Simulation summary

At the RPBE//rev-vdW-DF2 level, the dissociation of adsorbed CpH into adsorbed Cp and H on Co/Si-terminated CoSi(100) (remark: not checked against measurements) shows a reaction energy with each species adsorbed separately of 0.08 eV.
According to B2GP-PLYP-D3(BJ)//ωB97X-D3(BJ), gaseous MoMeCl5 (name: pentachloro(methyl)molybdenum) (remark: not checked against measurements) has an ionization energy without geometry relaxation of 9.86 eV, an adiabatic ionization energy (AIE) including structural rearrangement of the cation of 6.99 eV, a vertical electron affinity of 3.65 eV, an EA (adiabatic) of 3.95 eV and an anion vertical electron detachment energy (VEDE) of 4.02 eV.